DFT results

DFT (PBE) run on Re-Fe-Cu compound Re₂FeCu [Pmm2, #25], -2.4% [001] uniaxial strain finished: volume per atom = 13.3 Å3/atom
SevenNet-0 (machine-learned potential) run on lutetium orthotantalate [Cmmm, #65] finished: min. optical phonon freq. at Γ (imag. as negative) = -29.88 1/cm
r2SCAN meta-GGA run on germanium(IV) sulfide, free-standing 2D crystal finished: IP = 5.94 eV
DFT (PBEsol) run on manganese diboride [P6/mmm, #191], -3% (0001) biaxial strain finished: perpendicular strain ε⊥ along the (0001) normal = 2.643 %